| Formula | Space group | Case | Functional | Remark | Substitution energy [eV] |
|---|---|---|---|---|---|
| CdZn₂S₂Se | P3m1, No. 156 | Li substitutional on Cd, site fraction 1/4 | SevenNet-l3i5 (machine-learned potential) | - | -0.71 |
| LaMnSi₂ | Cmcm, No. 63 | Ce substitutional on La, -1% biaxial strain in the (010) plane, 1/8 doping | PBEsol | - | 0.07 |
| TaPtSe₄ | P-3m1, No. 164 | I substitutional on Se (next to 3 Pt), site fraction 1/16 | r2SCAN | doubtful: it includes the strain energy of another functional's geometry | 1.02 |
| cubic palladium diselenide | - | Co substitutional on Pd, site fraction 1/8 | optB88-vdW | doubtful: it includes the strain energy of another functional's geometry | 0.08 |
| Ti4BNS2 | P-3m1 | As substituting for N, 1 in 4 | MACE-MPA-0 (machine-learned potential) | - | 3.11 |
| Mo | Im-3m | Mn substituting for Mo, 1 in 32 | LAK | doubtful: it includes the strain energy of another functional's geometry | 0.24 |
| MgCd₄ZnSe₆ | Pm, No. 6 | Te substitutional on Se (site 2 of 6), site fraction 1/12 | LDA | - | 0.53 |
| Li₇Sn₂ | Cmmm, No. 65 | Cd substitutional on Sn (next to 14 Li), site fraction 1/8 | PBE | doubtful: it includes the strain energy of another functional's geometry | 1.36 |
| MoSi2-type Hf2Cu | I4/mmm | Sc substituting for Hf, 1 in 18 | SCAN | doubtful: it includes the strain energy of another functional's geometry | 0.05 |
| WMoS₄ | P-3m1, No. 164 | P substitutional on S (site 3 of 4), site fraction 1/32 | PET-MAD-S 1.6+D3(BJ) (machine-learned potential) | - | 1.58 |
| YScInN₃ | Cm, No. 8 | S substitutional on N (site 2 of 6), site fraction 1/12 | PET-OMat-S (machine-learned potential) | - | 0.77 |
| CdZnSe₂ | R3m, No. 160 | Ga substitutional on Cd, site fraction 1/7 | SevenNet-l3i5 (machine-learned potential) | - | -0.16 |
| BaAlSi | P-6m2, No. 187 | La substitutional on Ba, site fraction 1/8 | PET-MAD-S 1.6 (machine-learned potential) | - | -0.47 |
| SrCd₂PAs | P4mm, No. 99 | Au substitutional on Cd, site fraction 1/12 | PBEsol | - | 0.52 |
| Mo₂S₂SeTe | P3m1, No. 156 | P substitutional on Te, site fraction 1/4 | optB88-vdW | doubtful: it includes the strain energy of another functional's geometry | -0.17 |
| MoCo2 | Fd-3m | Cu substituting for Co, 1 in 16 | MACE-MPA-0 (machine-learned potential) | - | 0.48 |
| TiZrCN | R3m, No. 160 | Hf substitutional on Zr, site fraction 1/7 | MACE-MPA-0 (machine-learned potential) | - | -0.34 |
| GaP (gallium monophosphide) | R-3m, No. 166 | Si substitutional on P, +0.75% biaxial strain in the (0001) plane, 1/14 doping | PBEsol | - | 1.13 |
| BaAl₅O₉ | P6₃/mmc, No. 194 | S substitutional on O (site 1 of 3), site fraction 1/18 | PBE | doubtful | 3.23 |
| Pt₃NiSi₄ | Pm, No. 6 | Ge substitutional on Si (next to 2 Ni and 4 Pt), site fraction 1/16 | PET-MAD-S 1.6 (machine-learned potential) | - | 0.52 |
| hexagonal palladium monotelluride | - | Au substitutional on Pd, site fraction 1/16 | r2SCAN+rVV10 | doubtful: it includes the strain energy of another functional's geometry | 0.93 |
| VCoNiSi₃ | R3m, No. 160 | Ta substitutional on vanadium, site fraction 1/4 | PBEsol | - | 0.24 |
| arsenolamprite (arsenic) | - | substitutional Si, site fraction 1/24 | r2SCAN | doubtful: it includes the strain energy of another functional's geometry | 0.90 |
| MoSSe | P-6m2, No. 187 | Al substitutional on Mo (next to 6 S), site fraction 1/8 | SevenNet-0 (machine-learned potential) | doubtful: it includes the strain energy of another functional's geometry | 1.50 |